Simulation summary

We ran AMSET without the carriers' screening of phonons (r2SCAN's bands fitted to HSE06's, with spin-orbit coupling) on Au₂PdSe₄Si in Ibam (temperature: 900, bands: hse06, carriers: holes, doping: 19) and found that its relative contribution of polar optical phonons to hole scattering in the pure crystal at 900 K is 69 %, its 1/τ_POP (holes, pure crystal, 900 K) is 76.5 per ps and its p-type Seebeck coefficient S (10¹⁹ cm⁻³, 900 K, AMSET) is 388 uV/K.
We ran AMSET without the carriers' screening of phonons (r2SCAN's bands fitted to HSE06's, with spin-orbit coupling) on ordered Ga₀.₂₅Al₀.₇₅As in P-43m and found that its relative contribution of polar optical phonons to hole scattering in the pure crystal at 900 K is 85 %, its best-to-worst-axis S²σ ratio at 900 K from AMSET, at the hole concentration that maximises the best-axis S²σ is 1.0, its (S²σ)_max for hole doping along the highest-PF axis (AMSET, T = 900 K) is 49.7 μW/(cm K²), its electrical conductivity σ computed with AMSET for 10¹⁹ cm⁻³ hole doping at 900 K is 44 S/cm and its hole mobility at p = 10¹⁹ cm⁻³ and 900 K (AMSET) is 27 cm² V⁻¹ s⁻¹.
We ran AMSET without the carriers' screening of phonons (r2SCAN's bands fitted to HSE06's, with spin-orbit coupling) on Cu₃S₂Tl in C2/m and found that its relative contribution of polar optical phonons to hole scattering in the pure crystal at 900 K is 98 %, its best-to-worst-axis S²σ ratio at 900 K from AMSET, at the hole concentration that maximises the best-axis S²σ is 18.0, its (S²σ)_max for hole doping along the highest-PF axis (AMSET, T = 900 K) is 14.6 μW/(cm K²), its electrical conductivity σ computed with AMSET for 10¹⁹ cm⁻³ hole doping at 900 K is 5 S/cm and its hole mobility at p = 10¹⁹ cm⁻³ and 900 K (AMSET) is 3 cm² V⁻¹ s⁻¹.
When HNa₃Te in Pnma is calculated with AMSET without the carriers' screening of phonons (r2SCAN's bands fitted to HSE06's, with spin-orbit coupling), the relative contribution of polar optical phonons to hole scattering in the pure crystal at 900 K is 97 %, the best-to-worst-axis S²σ ratio at 900 K from AMSET, at the hole concentration that maximises the best-axis S²σ is 5.5, the (S²σ)_max for hole doping along the highest-PF axis (AMSET, T = 900 K) is 2.4 μW/(cm K²), the electrical conductivity σ computed with AMSET for 10¹⁹ cm⁻³ hole doping at 900 K is 0.00 S/cm and the hole mobility at p = 10¹⁹ cm⁻³ and 900 K (AMSET) is 0.0 cm² V⁻¹ s⁻¹.
When Ag₆Ge₄P₁₂SSi₆ in I-43m (temperature: 900, bands: hse06, carriers: holes, doping: 19) is calculated with AMSET without the carriers' screening of phonons (r2SCAN's bands fitted to HSE06's, with spin-orbit coupling), the relative contribution of polar optical phonons to hole scattering in the pure crystal at 900 K is 72 %, the 1/τ_POP (holes, pure crystal, 900 K) is 124.4 per ps, the electrical conductivity σ computed with AMSET for 10¹⁹ cm⁻³ hole doping at 900 K is 9 S/cm and the p-type Seebeck coefficient S (10¹⁹ cm⁻³, 900 K, AMSET) is 622 uV/K.
When Au₃Ge₂P₆Si₃ in I-43m (temperature: 900, bands: hse06, carriers: holes, doping: 19) is calculated with AMSET without the carriers' screening of phonons (r2SCAN's bands fitted to HSE06's, with spin-orbit coupling), the relative contribution of polar optical phonons to hole scattering in the pure crystal at 900 K is 67 %, the 1/τ_POP (holes, pure crystal, 900 K) is 32.4 per ps, the electrical conductivity σ computed with AMSET for 10¹⁹ cm⁻³ hole doping at 900 K is 99 S/cm and the p-type Seebeck coefficient S (10¹⁹ cm⁻³, 900 K, AMSET) is 322 uV/K.
When BiCu₃La₃Sb₃ in C2 is calculated with AMSET without the carriers' screening of phonons (r2SCAN's bands fitted to HSE06's, with spin-orbit coupling), the relative contribution of polar optical phonons to hole scattering in the pure crystal at 900 K is 95 %, the best-to-worst-axis S²σ ratio at 900 K from AMSET, at the hole concentration that maximises the best-axis S²σ is 1.1, the (S²σ)_max for hole doping along the highest-PF axis (AMSET, T = 900 K) is 64.2 μW/(cm K²), the electrical conductivity σ computed with AMSET for 10¹⁹ cm⁻³ hole doping at 900 K is 222 S/cm and the hole mobility at p = 10¹⁹ cm⁻³ and 900 K (AMSET) is 42 cm² V⁻¹ s⁻¹.
When Ag₃AuGa₂In₂Te₈ in P2 is calculated with AMSET without the carriers' screening of phonons (r2SCAN's bands fitted to HSE06's, with spin-orbit coupling), the relative contribution of polar optical phonons to hole scattering in the pure crystal at 900 K is 90 %, the best-to-worst-axis S²σ ratio at 900 K from AMSET, at the hole concentration that maximises the best-axis S²σ is 2.1, the (S²σ)_max for hole doping along the highest-PF axis (AMSET, T = 900 K) is 19.7 μW/(cm K²), the electrical conductivity σ computed with AMSET for 10¹⁹ cm⁻³ hole doping at 900 K is 41 S/cm and the hole mobility at p = 10¹⁹ cm⁻³ and 900 K (AMSET) is 25 cm² V⁻¹ s⁻¹.